Computed values

reaction Al(N(CH3)2)(CH3)2* → Al(N(CH3)2)(CH3)* + CH3* on Al-terminated Al3Ta(110) by rev-vdW-DF2 (remark: this method puts whole depositions too far uphill) -> ΔE_rxn (species adsorbed separately) 0.17 eV
low-cristobalite SiO2(101) carrying 4.9 Si-H moieties per nm², reaction Si-H* + SiMe3(NMe2) → Si-NMe2* + SiHMe3 (SiMe3(NMe2) = (dimethylamino)trimethylsilane), A = 1.63 nm² per cell by ωB97M-V//r²SCAN+rVV10 (remark: not checked against measurements) -> final-state energy with products adsorbed, relative to reactants at infinite separation -0.70 eV, overall reaction energy, separated reactants to separated products -0.32 eV, ΔE_des (gaseous product) 0.37 eV
H-transfer step from adsorbed C2H5 to the Ru(10-11) surface, C2H5* → CH3CH* + H* by rev-vdW-DF2 (remark: not checked against measurements) -> ΔE_rxn (species adsorbed separately) -0.51 eV
reaction Al(CH3CH(CH2)CH3)2(Cp)* → Al(CH3CH(CH2)CH3)2* + (Cp)* on Al-terminated RuAl(100) by r²SCAN+rVV10//rev-vdW-DF2 (remark: this method puts whole depositions too far uphill) -> ΔE_rxn (species adsorbed separately) 0.06 eV